First-principles data

cubic AsCl6K2Na (space group Fm-3m, no. 225) (1 GPa) was studied in DFT (PBEsol), where its theoretical direct gap E_g,dir equals 3.232 eV. tetragonal GaN2Y (space group P-4m2, no. 115) (uniaxial [001] strain of -0.75%) was studied in HSE06@PBE, where its theoretical direct gap E_g,dir equals 2.790 eV. Ba3TiO5 (space group I4/mcm) was studied in HSE06 hybrid DFT, where its theoretical direct gap E_g,dir equals 4.124 eV. orthorhombic Si2N2O (disilicon dinitride oxide) (space group Cmc21, no. 36) (under biaxial strain of -2% in the (010) plane) was studied in HSE06 hybrid DFT, where its theoretical direct gap E_g,dir equals 6.936 eV. B1 barium telluride (uniaxial [001] strain of -1.2%) was studied in DFT (PBEsol), where its theoretical direct gap E_g,dir equals 1.911 eV. Within PBEsol0, monoclinic AlInN4Sc2 (space group Cm, no. 8) (10 GPa) is found to have a theoretical direct gap E_g,dir of 3.346 eV. Within HSE03, orthorhombic Cl4N4Ti3Zr (space group Cmm2, no. 35) is found to have a theoretical direct gap E_g,dir of 1.610 eV. GeF2 (space group P212121) was studied in HSE06@PBE, where its theoretical direct gap E_g,dir equals 5.496 eV.